Calculations on tetragonal Sr2TiRuO6 in #87 (+3% uniaxial strain along [001], other dimensions held) with SevenNet-0 (machine-learned potential) yield an E_strained − E_unstrained of 8.173 meV atom⁻¹ and a uniaxial stress σ (positive in tension) of 6.742 GPa.
Calculations on trigonal ordered Mg2Ge0.5Si0.5O4 in #156 (-1.5% biaxial strain in the (0001) plane) with MACE-MPA-0 (machine-learned potential) yield an E_strained − E_unstrained of 3.352 meV atom⁻¹ and an average in-plane stress (tensile positive) of -3.340 GPa.
With PET-OMat-S (machine-learned potential), we obtain for monoclinic ordered Ge0.5Sn2.5N4 in #6 (+1.5% shear strain between [001] and [010]) an E_strained − E_unstrained of -0.220 meV atom⁻¹ and a stress in shear of 0.402 GPa.
With CHGNet 0.3.0 (machine-learned potential), we obtain for an atomically thin sheet of PdSeO3 (palladium selenite) (+1.5% biaxial strain in its plane) an E_strained − E_unstrained of 0.436 meV atom⁻¹ and a mean in-plane stress (σ_xx + σ_yy)/2 (negative in compression) of 0.161 N/m.
With MACE-MPA-0 (machine-learned potential), we obtain for rhombohedral BiIn3O6 in #146 (+2% biaxial strain in the (0001) plane) an E_strained − E_unstrained of 8.540 meV atom⁻¹ and an average in-plane stress (tensile positive) of 4.851 GPa.
Calculations on monoclinic RuIr4Co3 in #3 (+4.5% shear strain between [001] and [010]) with PET-OMat-S (machine-learned potential) yield an E_strained − E_unstrained of 14.09 meV atom⁻¹ and a stress in shear of 7.582 GPa.
Calculations on ZnSeO3 in Pbca (+1.5% uniaxial strain along [100]) with DFT (PBEsol) yield an E_strained − E_unstrained of 0.522 meV atom⁻¹ and a uniaxial stress σ (positive in tension) of 1.035 GPa.
With PET-OMat-S+D3(BJ) (machine-learned potential), we obtain for perovskite rubidium manganese fluoride in #221 (-1.5% biaxial strain in the (001) plane) an E_strained − E_unstrained of 2.815 meV atom⁻¹ and an average in-plane stress (tensile positive) of -1.975 GPa.
With PET-OMat-S+D3(BJ) (machine-learned potential), we obtain for ScAlO3 in C2/m (-2.25% uniaxial strain along [100]) an E_strained − E_unstrained of 3.284 meV atom⁻¹ and a uniaxial stress σ (positive in tension) of -4.082 GPa.
Calculations on hcp iron in #194 (+3% uniaxial strain along [11-20]) with EAM (force field) (remark: doubtful) yield an E_strained − E_unstrained of -32.82 meV atom⁻¹ and a uniaxial stress σ (positive in tension) of -6.719 GPa.
Calculations on cubic SnOS in #198 (+3% uniaxial strain along [110], other dimensions held) with B3LYP (remark: doubtful: it includes the strain energy of another functional's geometry) yield an E_strained − E_unstrained of 4.648 meV atom⁻¹.
With CHGNet 0.3.0 (machine-learned potential), we obtain for ReMoO6 in P4/mmm (-2% biaxial strain in the (001) plane) an E_strained − E_unstrained of 19.01 meV atom⁻¹ and an average in-plane stress (tensile positive) of -11.80 GPa.
With PET-OMAD-S (machine-learned potential), we obtain for orthorhombic MgCd2SSe2 in #44 (-3.6% biaxial strain in the (001) plane) an E_strained − E_unstrained of 9.461 meV atom⁻¹ and an average in-plane stress (tensile positive) of -1.701 GPa.
Calculations on cubic ordered Mg0.5Zn0.5Sc2O4 in #216 (+2.4% uniaxial strain along [001]) with rigid-ion Morse (force field) yield an E_strained − E_unstrained of 3.466 meV atom⁻¹ and a uniaxial stress σ (positive in tension) of 3.996 GPa.
With DFT (PBE), we obtain for orthorhombic BaAg2TiSe4 in #23 (-2% biaxial strain in the (010) plane) an E_strained − E_unstrained of 3.139 meV atom⁻¹ and an average in-plane stress (tensile positive) of -0.892 GPa.
Calculations on orthorhombic Ag2CuSn in #25 (+3% biaxial strain in the (010) plane) with DFT (PBE) (remark: doubtful) yield an E_strained − E_unstrained of 11.19 meV atom⁻¹.
Calculations on tetragonal SnSi2 in #119 (-2.25% biaxial strain in the (001) plane, other dimensions held) with DFT (PBEsol) yield an E_strained − E_unstrained of 13.31 meV atom⁻¹ and an average in-plane stress (tensile positive) of -4.065 GPa.
With DFT (PBE), we obtain for monoclinic ordered CoGe0.5Si0.5 in #4 (-0.8% biaxial strain in the (100) plane) an E_strained − E_unstrained of 1.583 meV atom⁻¹ and an average in-plane stress (tensile positive) of -2.565 GPa.
With SevenNet-0 (machine-learned potential), we obtain for rhombohedral SbFeSe3 in #146 (-1.6% uniaxial strain along [11-20]) an E_strained − E_unstrained of 0.909 meV atom⁻¹ and a uniaxial stress σ (positive in tension) of -0.811 GPa.
Calculations on orthorhombic Ag3AuCu2Sn2 in #38 (-2.25% biaxial strain in the (001) plane) with PET-OMat-S (machine-learned potential) yield an E_strained − E_unstrained of 4.565 meV atom⁻¹ and an average in-plane stress (tensile positive) of -1.643 GPa.
Calculations on rhombohedral ordered Sc0.6In0.4N in #166 (+0.8% biaxial strain in the (0001) plane) with CHGNet 0.3.0 (machine-learned potential) yield an E_strained − E_unstrained of 1.208 meV atom⁻¹ and an average in-plane stress (tensile positive) of 1.993 GPa.
With PET-OMAD-S (machine-learned potential), we obtain for HfTi3Si3Ge in Pm (+1.6% biaxial strain in the (010) plane) an E_strained − E_unstrained of 5.753 meV atom⁻¹ and an average in-plane stress (tensile positive) of 3.645 GPa.
Calculations on trigonal Ge3Si2C in #156 (+2% biaxial strain in the (11-20) plane, other dimensions held) with PET-OMat-S (machine-learned potential) yield an E_strained − E_unstrained of 9.177 meV atom⁻¹ and an average in-plane stress (tensile positive) of 3.763 GPa.
With rev-vdW-DF2, we obtain for h-boron nitride in #194 (+1.5% biaxial strain in the (0001) plane, other dimensions held) an E_strained − E_unstrained of 12.81 meV atom⁻¹ and an average in-plane stress (tensile positive) of 15.10 GPa.
Calculations on 10H-ZnS in P63mc (+1% biaxial strain in the (0001) plane) with PET-MAD-S 1.6+D3(BJ) (machine-learned potential) yield an E_strained − E_unstrained of 1.869 meV atom⁻¹ and an average in-plane stress (tensile positive) of 1.536 GPa.
Calculations on an atomically thin sheet of ZrSnSe4 (+1.2% uniaxial strain in its plane, at right angles to a shortest lattice vector) with SevenNet-0 (machine-learned potential) yield an E_strained − E_unstrained of 0.551 meV atom⁻¹ and a 2D uniaxial stress σ (positive in tension) of 0.347 N/m.
Calculations on orthorhombic IrCoCu2Al4 in #35 (+1.5% uniaxial strain along [010]) with MACE-MPA-0 (machine-learned potential) yield an E_strained − E_unstrained of 2.308 meV atom⁻¹ and a uniaxial stress σ (positive in tension) of 3.822 GPa.
Calculations on trigonal Hf3Mo2WC3N3 in #157 (+2% biaxial strain in the (0001) plane, other dimensions held) with MACE-MPA-0 (machine-learned potential) yield an E_strained − E_unstrained of 14.43 meV atom⁻¹ and an average in-plane stress (tensile positive) of 9.746 GPa.
Calculations on Sc4AlInN6 in C2/m (-1% uniaxial strain along [010]) with PET-OMAD-S (machine-learned potential) yield an E_strained − E_unstrained of 1.290 meV atom⁻¹ and a uniaxial stress σ (positive in tension) of -3.758 GPa.
Calculations on FeAsS in P21/c (-2.25% biaxial strain in the (001) plane) with PET-OMAD-S (machine-learned potential) yield an E_strained − E_unstrained of 17.55 meV atom⁻¹ and an average in-plane stress (tensile positive) of -9.413 GPa.
Calculations on Si4GeC3 in P-43m (+1% uniaxial strain along [111]) with DFT (PBE) yield an E_strained − E_unstrained of 1.034 meV atom⁻¹ and a uniaxial stress σ (positive in tension) of 2.962 GPa.
With DFT (PBE), we obtain for trigonal InGa5P5As in #156 (+2% uniaxial strain along [0001]) an E_strained − E_unstrained of 3.744 meV atom⁻¹ and a uniaxial stress σ (positive in tension) of 2.685 GPa.